Computed values

| Formula | Symmetry | Functional | Remark | Formation energy per atom [eV per atom] |
|---|---|---|---|---|
| RbKNa2Se2 | P4mm | HSE06 | doubtful: it includes the strain energy of another functional's geometry | -1.20 |
| Cd2Ga2O5 | R3m | HSE06 | doubtful: it includes the strain energy of another functional's geometry | -1.40 |
| Co2NbSi2 | I4/mmm | RPA@r2SCAN | - | -0.43 |
| Ru3Mo3Al2 | R32 | LDA | - | -0.17 |
| Ga4P3N | Pm-3m | PBEsol | - | 0.16 |
| RhB2 | Pmmn | HSE06 | doubtful: it includes the strain energy of another functional's geometry | -0.17 |
| Au2SiSb | R3m | MACE-MPA-0 (machine-learned potential) | - | 0.07 |
| cubic SrWO3 | - | r2SCAN | - | -2.57 |
| TaPtCuAl | F-43m | r2SCAN | - | -0.45 |
| Mg3ZnS4 | I-42m | PBEsol | - | -1.26 |
| KYIn2I3Cl3 | P1 | HSE06 | - | -1.53 |
| Sr3Sc2O7 | I4/mmm | optPBE-vdW | - | -3.05 |
| Rb3ScCl6 | R-3 | LDA | doubtful: it includes the strain energy of another functional's geometry | -2.24 |
| BSF | P21/m | r2SCAN+rVV10 | doubtful: it includes the strain energy of another functional's geometry | -1.56 |
| HgZnCd2SSe3 | Cm | r2SCAN | - | -0.66 |
| CuAuSn | F-43m | RPA@r2SCAN | - | -0.03 |
| MgCd2HgTe4 | P-42m | MACE-MPA-0 (machine-learned potential) | - | -0.51 |
| K3RbPd2O4 | Cm | SevenNet-l3i5+D3(BJ) (machine-learned potential) | - | -1.09 |
| TiPdSi | P-6m2 | r2SCAN | - | -0.75 |
| Ni2GaSi | P63/mmc | AM05 | doubtful: it includes the strain energy of another functional's geometry | -0.41 |
| In2TeS4 | C2/m | rev-vdW-DF2 | - | -0.45 |
| Ca2LaP2 | R-3m | SevenNet-0 (machine-learned potential) | doubtful: it includes the strain energy of another functional's geometry | -1.17 |
| RbTlBa2Br6 | R3 | WC | - | -2.05 |
| Rb2CdZn2O4 | C2/m | LDA | doubtful: it includes the strain energy of another functional's geometry | -1.50 |